Simulation summary

Task: estimate the result of a mean-field microkinetic model on optB88-vdW//rev-vdW-DF2 (worse than guessing on published processes) for the Ru(cymene)(chd)/H2 thermal ALD process for Ru on Ru(10-15) (doses: 10 Pa for 2 s then 100 Pa for 10 s, with 5 s purges, chd: 1,3-cyclohexadiene, cymene: p-cymene) (remark: this model missed its lab check; every site acts as a step edge in the model; the precursor already loosens a ligand as it lands; the model has no sink for the precursor's carbon, so any that stays limits growth; unlimited, CVD-like growth from an endless supply of gas, with solid C favoured).
Answer: net Ru loading per cycle at T = 200 °C 19 atoms/nm²